* Cu2BeSiSe4 in I-42m, Li on Be's site: r²SCAN with HSE06 band edges (0/-) charge transition level above the VBM 0.08 eV, (0/-) charge transition level below the CBM 1.62 eV
* CaBiVO5 in Pbca, orthorhombic, (010) surface plane, terminated by O over Ca: r2SCAN meta-GGA displacement of surface oxygen atoms away from the middle of the slab -0.11 Å
* SrHfSi3O9 in P-6c2, hexagonal, silicon-on-hafnium antisite: r²SCAN with HSE06 band edges PL FWHM (300 K, electron capture, initial charge +1) 0.86 eV
* BiInTe in Pnma, orthorhombic, (101) surface plane, terminated by Te over InTe, from the bulk band edges: HSE06 hybrid DFT IP 5.3 eV
* K3NbSe4 in Pnma, orthorhombic, thulium substitutional on potassium, site 8d at 0.06 0.55 0.29: r²SCAN+rVV10 with HSE06 band edges (remark: further charges may be stable) PL FWHM (300 K, electron capture, initial charge +2) 0.39 eV
* orpiment (As2S3) in P21/c, monoclinic, neutral sulfur vacancy, site 4e at 0.39 0.62 0.9, S-rich: r²SCAN+rVV10 defect formation energy 0.9 eV
* ZnGa2GeN4 in I-42m, tetragonal, nitrogen vacancy: r²SCAN with HSE06 band edges (0/-) charge transition level above the VBM 2.96 eV, (0/-) charge transition level below the CBM 0.03 eV
* K2Mo2O7 in P-1, triclinic, (100) surface plane, terminated by O over O and O, from the bulk band edges: r2SCAN meta-GGA IP 7.5 eV
* Mn0.75Cd0.25Se in F-43m, cubic, statistically disordered mixed crystal: r²SCAN+rVV10 atomic volume 25 Å^3/atom
* DyOs2Si2 in I4/mmm, tetragonal, (001) surface plane, terminated by Dy over Si: r2SCAN meta-GGA work function φ 2.6 eV
* SrNiN in Pnma, orthorhombic, neutral strontium vacancy, site 4c at 0.01 0.25 0.01, Sr-rich: r2SCAN meta-GGA defect formation energy 3.3 eV
* PbSnTe2 in R3m, rhombohedral, (10-14) surface plane, terminated by Sn over Te, from the bulk band edges: HSE06 hybrid DFT EA 3.6 eV
* NdB3O6 in C2/c, C on O's site, site 8f at 0.1 0.31 0.99: HSE06 hybrid DFT (remark: further charges may be stable; 4f levels left out) (4+/2+) charge transition level above the VBM 1.55 eV, (4+/2+) charge transition level below the CBM 5.83 eV, (2+/0) charge transition level above the VBM 2.93 eV, (2+/0) charge transition level below the CBM 4.45 eV, (0/-) charge transition level above the VBM 3.39 eV, (0/-) charge transition level below the CBM 3.99 eV
* tetragonal Zn2TiO4, titanium self-interstitial: r²SCAN with HSE06 band edges (remark: further charges may be stable) number of unpaired electrons in the +4 charge state 0.00, number of unpaired electrons in the +3 charge state 1
* Sr6Al7O16F in I-42d, tetragonal, oxygen self-interstitial: r²SCAN with HSE06 band edges number of unpaired electrons in the +1 charge state 1, number of unpaired electrons in the 0 charge state 0.00, number of unpaired electrons in the -1 charge state 1, number of unpaired electrons in the -2 charge state 0.00
* Lu3Ga5O12 garnet, silicon substitutional on gallium, site 24d at 0.38 0 0.25: DD-RSH-CAM (+/0) charge transition level above the VBM 6.63 eV, (+/0) charge transition level below the CBM 0.03 eV